DFT results

ordered Ga₁.₅Al₀.₅O₃ (Cmc2₁) by MS0 (remark: doubtful: it includes the strain energy of another functional's geometry) => heat of formation -2.22 eV atom⁻¹
GeBi2Sb2S7 (P3m1) by r2SCAN+rVV10 => heat of formation -0.35 eV atom⁻¹
Mg₂BeCd₂HgTe₆ (Pm) by r2SCAN meta-GGA => heat of formation -0.61 eV atom⁻¹
SrCoNi₄ (P-6m2) by r2SCAN meta-GGA => heat of formation 0.07 eV atom⁻¹
Sr4MgO5 (I4/mmm) by DFT (PBEsol) => heat of formation -2.69 eV atom⁻¹
Ga2Sn4BiAs (P1) by PET-OMat-S (machine-learned potential) => heat of formation 0.02 eV atom⁻¹
Fe₃Ni₂ (P-3m1) by r2SCAN meta-GGA (remark: doubtful: it includes the strain energy of another functional's geometry) => heat of formation 0.21 eV atom⁻¹
RuInSe₄ (P2₁/c) by DFT (PBEsol) => heat of formation -0.32 eV atom⁻¹